Computed values

Q: What does r2SCAN+rVV10 give for C12H7NO3 [P-1]?
A: The field gradient Vzz (N) is -2.38 ×10²¹ V/m², the field gradient's asymmetry (N) is 0.11, the quadrupole coupling size (N) is 1.18 MHz and the highest NQR line (N) is 0.916 MHz.

Task: estimate the r2SCAN+rVV10 result for Tl3La2CeS6 [C2/m].
Answer: site moments (Ce) 0.99 μB

Q: What does r2SCAN+rVV10 give for MoW$_3$Se$_4$S$_4$ [P3m1, #156]?
A: The hole mass (in the ab plane) is 0.67 m_e and the hole mass (along c) is 2.4 m_e.

Task: estimate the r2SCAN+U result for UPdNiO$_6$ [P4$_2$nm, #102].
Answer: sizes of spin moments (with spin-orbit coupling, Ni) 1.67 μB

Q: What does r2SCAN give for Ga$_6$AuRu$_5$ [Immm, #71]?
A: The mean interband ε2 from 800 to 2500 nm is 28.

Task: estimate the r2SCAN result for BaSn2 [I41/amd].
Answer: computed band gap with spin-orbit coupling 0.00 eV

Q: What does r2SCAN give for ZnCaCs$_2$F$_6$ [P$\bar{3}$m1, #164]?
A: The electron mass (in the ab plane) is 0.56 m_e and the electron mass (along c) is 0.50 m_e.

Task: estimate the r2SCAN+rVV10 shifted to the HSE06 gap result for In$_3$Y$_2$NdSe$_6$ [C2/m, #12].
Answer: refractive index at 589 nm (along b) 3.27, refractive index at 589 nm (along a) 3.27 and refractive index at 589 nm (perpendicular to the ab plane) 3.68